the loss of one H atom from adsorbed CH3C(CH2)CH3 to the Ru(10-11) surface, leaving CH3C(CH)CH3* and H* was studied in RPBE//rev-vdW-DF2 (remark: not checked against measurements), where its energy of reaction with all species adsorbed separately equals -0.34 eV.

Within PBEsol (partly with r2SCAN force constants) + T-matrix and Boltzmann transport, the Ar interstitial in Si (charge state q = 0) (remark: the same calculation in r2SCAN missed its lab check) is found to have a lattice thermal conductivity at 300 K for a defect concentration of 1 × 10¹⁷ cm⁻³ of 131 W/(m·K), a lattice thermal conductivity κL (300 K, 1e18 defects/cm³) of 129 W/(m·K), a lattice thermal conductivity κl (300 K, 1e19 defects/cm³) of 117 W/(m·K), a κ_latt(300 K) at a defect concentration of 1×10²⁰ cm⁻³ of 74.4 W/(m·K) and a kL (300 K, defect conc. 1e21 cm⁻³) of 31.9 W/(m·K).

Within DFT (LDA), a 5-layer stack of WS2 in AbA BcB CaC AcA CbC stacking (sites lettered from the bottom, anions in capitals) (remark: not checked against measurements) is found to have a mean electrostatic potential at the atomic positions in layer 2 referenced to that in layer 1 (bottom layer counted first) of -66.8 mV, a mean electrostatic potential at the atomic positions in layer 3 referenced to that in layer 2 (bottom layer counted first) of -79.1 mV, a mean electrostatic potential at the atomic positions in layer 4 referenced to that in layer 3 (bottom layer counted first) of -0.8 mV and a mean electrostatic potential at the atomic positions in layer 5 referenced to that in layer 4 (bottom layer counted first) of -90.0 mV.

Within DFT (PBEsol), wurtzite AlN alloyed with Sr and Sn at 12.5% and 12.5% of the cation sites, respectively (unstressed, disorder represented by a single Al36Sr6Sn6N48 quasirandom cell) (remark: the same calculation in r2SCAN+rVV10 missed its lab check) is found to have a square of the thickness-mode electromechanical coupling factor kt of 4.8 %.

Within ωB97M-V//ωB97X-D3(BJ), the gas-phase dissociative ionization e⁻ + PH2(NHtBu) → PH2⁺ + NHtBu + 2 e⁻ (remark: not checked against measurements) is found to have a thermodynamic threshold (T = 0 K) of 12.78 eV.

The C interstitial in W [Im-3m, no. 229] (most favorable site, C 6-fold coordinated to W, μ_C referenced to CH4 consumed and H2 formed) was studied in PBEsol on rescaled r2SCAN geometries (remark: the same calculation in r2SCAN missed its lab check on heats of solution), where its energy of solution ΔE_sol (ZPE not included) equals 3.29 eV and its solution energy including r2SCAN zero-point energy equals 2.76 eV.

a pair of neutral Te and Pt atoms in vacuum (lowest state found, E(AB) − E(A) − E(B)) was studied in scalar-relativistic r2SCAN (remark: not checked against measurements), where its E_int at R = 0.4 Å equals 8700.5 eV, its E_int at R = 0.45 Å equals 6058.7 eV, its E_int at R = 0.5 Å equals 4370.3 eV, its E_int at R = 0.6 Å equals 2441.2 eV, its E_int at R = 0.7 Å equals 1408.5 eV and its E_int at R = 0.8 Å equals 835.3 eV.

CH2C(CH)CH2* → CH2C(C)CH2* + H* on the Si-terminated tetragonal MoSi2(112) surface was studied in harmonic transition-state theory on rev-vdW-DF2 (remark: this method missed its lab check on barriers), where its log10 kf(200 °C) in s⁻¹ equals 1.9, its log10 kf(300 °C) in s⁻¹ equals 4.0, its log10 kf(400 °C) in s⁻¹ equals 5.5 and its log10 of the reverse rate coefficient in s⁻¹ per surface site at 300 °C, for unit coverages of the reacting species equals 1.9.